First-principles data

| compound | symmetry | case | theory | remark | result |
|---|---|---|---|---|---|
| ZrHg2Sb | I-4m2 | -1.6% biaxial strain in the (001) plane | SCAN+rVV10 | - | density of states within about 0.2 eV of the Fermi energy 0.407 states/eV per atom; mean carrier speed at the Fermi energy 5.356 10⁵ m/s; E_strained − E_unstrained 6.095 meV per atom; mean in-plane normal stress in the tension-positive convention -2.976 GPa |
| Nb7Ru | Im-3m | +1.5% uniaxial strain along [001] | vdW-DF2 | - | calculated Eg 0.00 eV |
| Ni2RhAl3 | P3m1 | - | DFT-HSE06 | - | density of states within about 0.2 eV of the Fermi energy 0.342 states/eV per atom |
| YSn3 | I4/mmm | - | DFT-PBEsol | - | density of states within about 0.4 eV of the Fermi energy 0.468 states/eV per atom |
| C28H24N2O4S4 | P-1 | at 1 GPa | HSE06+D3(BJ) | doubtful: the cell isn't fully relaxed | electron effective mass m* 1.86 m₀ |
| Pt5NiZn4 | P4/mmm | - | PET-OMat-S (machine-learned potential) | - | bulk modulus 178 GPa |
| Hf2RuPdBi2 | I-42d | - | GLLB-SC | - | calculated Eg 0.24 eV |
| YIn3AlN5 | R3m | - | HISS | - | calculated min. direct gap 2.022 eV; directionally averaged hole effective mass (harmonic mean) 0.572 m₀ |
| Zn6STe5 | P3m1 | - | DFT-r2SCAN | - | strong optical absorption onset E_onset at 10 μm⁻¹ 3.084 eV; power reflection coefficient at 589 nm 25.23 %; refractive index n (λ = 589 nm) 3.017; absorption index k at 589 nm 0.072; refractive index n (λ = 193 nm) 1.694; absorption index k at 193 nm 2.502 |
| Ni2Cu | P2/m | - | DFT-PBEsol | - | density of states within about 0.2 eV of the Fermi energy 1.266 states/eV per atom; spin polarization P close to the Fermi level -58.27 %; maximum local spin moment 0.486 Bohr magnetons |
| Ru2BiO6 | P-31m | +3% biaxial strain in the (0001) plane, other dimensions held | OFR2 | - | power reflection coefficient at 589 nm 26.09 %; refractive index n (λ = 589 nm) 2.778; absorption index k at 589 nm 0.872; refractive index n (λ = 193 nm) 1.959; absorption index k at 193 nm 1.689 |
| YCo3Ni2 | P6/mmm | spins 120° order | DFT-PBEsol | - | calculated Eg 0.00 eV |